Computed values

Rb3CuO2 [P21/c] by DFT (r2SCAN) → main component V_zz of the EFG tensor at Cu -10.9 ×10²¹ V/m², electric field gradient asymmetry η at the copper nucleus 0.03, magnitude of the Cu quadrupole coupling constant 57.8 MHz, max. NQR freq. (Cu) 28.9 MHz
Cs3SrCd2Br9 [P-3m1] by r2SCAN+rVV10 → main component V_zz of the EFG tensor at Sr -0.58 ×10²¹ V/m², electric field gradient asymmetry η at the strontium nucleus 0.00, magnitude of the Sr quadrupole coupling constant 4.30 MHz, max. NQR freq. (Sr) 0.717 MHz, main component V_zz of the EFG tensor at Cd 0.196 ×10²¹ V/m², electric field gradient asymmetry η at the cadmium nucleus 0.00
LN-type zinc metastannate by DFT (r2SCAN) → main component V_zz of the EFG tensor at Zn 5.84 ×10²¹ V/m², electric field gradient asymmetry η at the zinc nucleus 0.00, magnitude of the Zn quadrupole coupling constant 17.2 MHz, max. NQR freq. (Zn) 5.16 MHz, main component V_zz of the EFG tensor at Sn 1.14 ×10²¹ V/m², electric field gradient asymmetry η at the tin nucleus 0.00
Sn3(PO4)2 [C2/c] by DFT (r2SCAN) → main component V_zz of the EFG tensor at P 1.30 ×10²¹ V/m², electric field gradient asymmetry η at the phosphorus nucleus 0.80
YScS3 [#62] by DFT (r2SCAN) → main component V_zz of the EFG tensor at Y -7.17 ×10²¹ V/m², electric field gradient asymmetry η at the yttrium nucleus 0.64, main component V_zz of the EFG tensor at Sc -1.39 ×10²¹ V/m², electric field gradient asymmetry η at the scandium nucleus 0.69, magnitude of the Sc quadrupole coupling constant 7.39 MHz, max. NQR freq. (Sc) 1.50 MHz
Tl4Y3BiTe8 [#166] by r2SCAN+rVV10 → main component V_zz of the EFG tensor at Y 0.192 ×10²¹ V/m², electric field gradient asymmetry η at the yttrium nucleus 0.21, main component V_zz of the EFG tensor at Bi -8.74 ×10²¹ V/m², electric field gradient asymmetry η at the bismuth nucleus 0.00, magnitude of the Bi quadrupole coupling constant 89.2 MHz, max. NQR freq. (Bi) 14.9 MHz
Ag5Au2In [#55] by DFT (r2SCAN) → main component V_zz of the EFG tensor at In -1.72 ×10²¹ V/m², electric field gradient asymmetry η at the indium nucleus 0.39, magnitude of the In quadrupole coupling constant 32.1 MHz, max. NQR freq. (In) 5.28 MHz
Cu2TaGe [#123] by DFT (r2SCAN) → main component V_zz of the EFG tensor at Cu -3.78 ×10²¹ V/m², electric field gradient asymmetry η at the copper nucleus 0.51, magnitude of the Cu quadrupole coupling constant 20.1 MHz, max. NQR freq. (Cu) 10.5 MHz, main component V_zz of the EFG tensor at Ta -11.5 ×10²¹ V/m², electric field gradient asymmetry η at the tantalum nucleus 0.00
K3MoF7 [#8] by r2SCAN+U → main component V_zz of the EFG tensor at Mo 8.23 ×10²¹ V/m², electric field gradient asymmetry η at the molybdenum nucleus 0.29, magnitude of the Mo quadrupole coupling constant 4.38 MHz, max. NQR freq. (Mo) 1.29 MHz
CsSmS2 [P63/mmc] by r2SCAN+rVV10 → main component V_zz of the EFG tensor at Cs -16.7 ×10²¹ V/m², electric field gradient asymmetry η at the cesium nucleus 0.00, magnitude of the Cs quadrupole coupling constant 1.38 MHz, max. NQR freq. (Cs) 0.296 MHz, main component V_zz of the EFG tensor at S -0.042 ×10²¹ V/m², electric field gradient asymmetry η at the sulfur nucleus 0.00
FrAsCl6 [C2/c] by r2SCAN+rVV10 → main component V_zz of the EFG tensor at Fr -5.21 ×10²¹ V/m², electric field gradient asymmetry η at the francium nucleus 0.57, main component V_zz of the EFG tensor at As -1.08 ×10²¹ V/m², electric field gradient asymmetry η at the arsenic nucleus 0.05, magnitude of the As quadrupole coupling constant 8.10 MHz, max. NQR freq. (As) 4.05 MHz
Rb2HgTeO4 [I-4] by r2SCAN+rVV10 → main component V_zz of the EFG tensor at Te -1.93 ×10²¹ V/m², electric field gradient asymmetry η at the tellurium nucleus 0.00, main component V_zz of the EFG tensor at O 14.3 ×10²¹ V/m², electric field gradient asymmetry η at the oxygen nucleus 0.04, magnitude of the O quadrupole coupling constant 8.87 MHz, max. NQR freq. (O) 2.66 MHz
Cr2Te2ICl [#25] by r2SCAN+rVV10 → main component V_zz of the EFG tensor at I -31.1 ×10²¹ V/m², electric field gradient asymmetry η at the iodine nucleus 0.02, magnitude of the I quadrupole coupling constant 517 MHz, max. NQR freq. (I) 155 MHz, main component V_zz of the EFG tensor at Cl -8.81 ×10²¹ V/m², electric field gradient asymmetry η at the chlorine nucleus 0.78
Sc2RhPtGa4 [#38] by DFT (r2SCAN) → main component V_zz of the EFG tensor at Rh 4.05 ×10²¹ V/m², electric field gradient asymmetry η at the rhodium nucleus 0.27
Sc3CuGa3Ge2 [P-62m] by DFT (r2SCAN) → main component V_zz of the EFG tensor at Sc 0.94 ×10²¹ V/m², electric field gradient asymmetry η at the scandium nucleus 0.17, magnitude of the Sc quadrupole coupling constant 4.99 MHz, max. NQR freq. (Sc) 1.07 MHz, main component V_zz of the EFG tensor at Cu -2.29 ×10²¹ V/m², electric field gradient asymmetry η at the copper nucleus 0.00
Sc6Si2AsSe3 [C2/m] by DFT (r2SCAN) → main component V_zz of the EFG tensor at Si -0.33 ×10²¹ V/m², electric field gradient asymmetry η at the silicon nucleus 0.50, main component V_zz of the EFG tensor at As 0.31 ×10²¹ V/m², electric field gradient asymmetry η at the arsenic nucleus 0.15, magnitude of the As quadrupole coupling constant 2.37 MHz, max. NQR freq. (As) 1.19 MHz
AgGaSnSe4 [I-4] by r2SCAN+rVV10 → main component V_zz of the EFG tensor at Ag 1.76 ×10²¹ V/m², electric field gradient asymmetry η at the silver nucleus 0.00, main component V_zz of the EFG tensor at Ga 2.24 ×10²¹ V/m², electric field gradient asymmetry η at the gallium nucleus 0.00, magnitude of the Ga quadrupole coupling constant 9.26 MHz, max. NQR freq. (Ga) 4.63 MHz
Nb14WIn [P4/mmm] by DFT (r2SCAN) → main component V_zz of the EFG tensor at In -0.66 ×10²¹ V/m², electric field gradient asymmetry η at the indium nucleus 0.00, magnitude of the In quadrupole coupling constant 12.4 MHz, max. NQR freq. (In) 2.07 MHz
Zn2PCl [#122] by DFT (r2SCAN) → main component V_zz of the EFG tensor at Zn -14.8 ×10²¹ V/m², electric field gradient asymmetry η at the zinc nucleus 0.27, magnitude of the Zn quadrupole coupling constant 43.7 MHz, max. NQR freq. (Zn) 12.9 MHz, main component V_zz of the EFG tensor at P 0.078 ×10²¹ V/m², electric field gradient asymmetry η at the phosphorus nucleus 0.00
Co2Zr3B2N3 [#139] by DFT (r2SCAN) → main component V_zz of the EFG tensor at Co 4.62 ×10²¹ V/m², electric field gradient asymmetry η at the cobalt nucleus 0.00, magnitude of the Co quadrupole coupling constant 46.9 MHz, max. NQR freq. (Co) 10.1 MHz, main component V_zz of the EFG tensor at B -0.28 ×10²¹ V/m², electric field gradient asymmetry η at the boron nucleus 0.00
Cs2KRuCl6 [#225] by r2SCAN+rVV10 → main component V_zz of the EFG tensor at Cs 0.42 ×10²¹ V/m², electric field gradient asymmetry η at the cesium nucleus 0.79, magnitude of the Cs quadrupole coupling constant 0.035 MHz, max. NQR freq. (Cs) 0.007 MHz, main component V_zz of the EFG tensor at K 0.032 ×10²¹ V/m², electric field gradient asymmetry η at the potassium nucleus 0.22
Cr2NiB2 [#127] by DFT (r2SCAN) → main component V_zz of the EFG tensor at Cr 1.16 ×10²¹ V/m², electric field gradient asymmetry η at the chromium nucleus 0.70, magnitude of the Cr quadrupole coupling constant 4.21 MHz, max. NQR freq. (Cr) 2.27 MHz, main component V_zz of the EFG tensor at Ni -2.17 ×10²¹ V/m², electric field gradient asymmetry η at the nickel nucleus 0.00
AgAu2GeSe4 [#23] by r2SCAN+rVV10 → main component V_zz of the EFG tensor at Se 19.3 ×10²¹ V/m², electric field gradient asymmetry η at the selenium nucleus 0.85
FrNiI3 [#194] by r2SCAN+U+rVV10 → main component V_zz of the EFG tensor at I -27.2 ×10²¹ V/m², electric field gradient asymmetry η at the iodine nucleus 0.55, magnitude of the I quadrupole coupling constant 452 MHz, max. NQR freq. (I) 129 MHz